Calculated properties

Sn substituting for Sb in Al2PSb in R3m (1 in 7) was studied in PBE, where its substitution energy equals 1.15 eV.

A substitutional Ag impurity at the Ir site in Ir₂Pd in I4/mmm (1 out of 18) was studied in optB86b-vdW (remark: doubtful: it includes the strain energy of another functional's geometry), where its substitution energy equals 1.04 eV.

A substitutional Au impurity at the Pt site (site 2 of 4) in Pt₄NiSi₅ in P3m1 (1 out of 12) was studied in PBE, where its substitution energy equals 1.23 eV.

Hf substituting for Ti (next to 6 Si, 2 Ti and 4 W) in Ti2WMoSi4 in Pmm2 (1 in 8) was studied in PBEsol, where its substitution energy equals 0.44 eV.

Within PET-MAD-S 1.6 (machine-learned potential), a substitutional Si impurity at the In site in YSc₂InN₄ in I-4m2 (1 out of 4) is found to have a substitution energy of -0.41 eV.

Within PET-OMat-S (machine-learned potential), a substitutional Al impurity at the Si site (site 1 of 2) in HfSnSi₂O₈ in I-4m2 (1 out of 6) is found to have a substitution energy of 1.80 eV.

A substitutional B impurity at the Ga site in α-GaN (1 out of 18) was studied in r2SCAN (remark: doubtful: it includes the strain energy of another functional's geometry), where its substitution energy equals 0.51 eV.

Bi substituting for Te in PtTe2 in P-3m1 (1 in 18) was studied in MACE-MPA-0 (machine-learned potential) (remark: doubtful: it includes the strain energy of another functional's geometry), where its substitution energy equals 0.24 eV.

Al substituting for Zn in Pt6ZnSn in P4/mmm (1 in 4) was studied in PET-OMAD-S (machine-learned potential), where its substitution energy equals -1.51 eV.

Si substituting for Al in wurtzite AlAs in P63mc (1 in 24) was studied in r2SCAN (remark: doubtful: it includes the strain energy of another functional's geometry), where its substitution energy equals 2.37 eV.

A substitutional In impurity at the Sb site in pyrite-type PtSb₂ in Pa-3 (1 out of 16) was studied in PBE, where its substitution energy equals 0.65 eV.

Zr substituting for Nb in WC-type NbN in P-6m2 (1 in 18) was studied in r2SCAN, where its substitution energy equals -0.25 eV.

Within MACE-MPA-0 (machine-learned potential), a substitutional Se impurity at the N site (site 1 of 4) in alpha-Si₃N₄ in P31c (1 out of 16) is found to have a substitution energy of 4.74 eV.

Within PBE+D3(BJ), a substitutional Br impurity at the S site (site 2 of 2) in AlPS₄ in P222 (1 out of 16) is found to have a substitution energy of 0.33 eV.

P substituting for Se in a sheet of Sn2PtS4Se2 (1 in 6) was studied in r2SCAN (remark: doubtful: it includes the strain energy of another functional's geometry), where its substitution energy equals 1.29 eV.

Br substituting for Se in Mg2HgS2Se in P3m1 (1 in 4) was studied in SevenNet-0 (machine-learned potential), where its substitution energy equals -0.64 eV.

A substitutional Ag impurity at the Mg site in BaMg₂P₂ in P-3m1 (1 out of 12) was studied in WC (remark: doubtful: it includes the strain energy of another functional's geometry), where its substitution energy equals 1.93 eV.

Sb substituting for Si (site 1 of 4) in TiTaSi4 in C2 (1 in 20) was studied in SevenNet-l3i5 (machine-learned potential), where its substitution energy equals 1.18 eV.

Within PBEsol, a substitutional In impurity at the Sb site (site 2 of 2) in PtBiSb in R3 (1 out of 8) is found to have a substitution energy of 0.56 eV.

Within PBEsol, a substitutional N impurity at the S site (site 3 of 4) in Zn₃Al₂S₆ in R3 (1 out of 18) is found to have a substitution energy of 2.81 eV.

Within PBE+D3, Zn substituting for Al in GaAlN2 in Pmc21 (1 in 8) (remark: doubtful: it includes the strain energy of another functional's geometry) is found to have a substitution energy of 4.14 eV.

Within PBE, a substitutional Sb impurity at the Nb site in NbMoSe₂Te₂ in P-6m2 (1 out of 4) (remark: doubtful: it includes the strain energy of another functional's geometry) is found to have a substitution energy of 3.19 eV.

Within PBEsol, Ga substituting for Sn in SnSi3Ge4 in P-43m (1 in 4) (remark: doubtful) is found to have a substitution energy of -0.22 eV.

Within PET-OMAD-S (machine-learned potential), a substitutional Sb impurity at the Ge site (next to 3 Ge and 1 Si) in SiGe in Imm2 (1-in-16 substitution, -1% biaxial epitaxial strain on (001), i.e. {10-10} referred to the hexagonal parent cell) is found to have a substitution energy of 0.75 eV.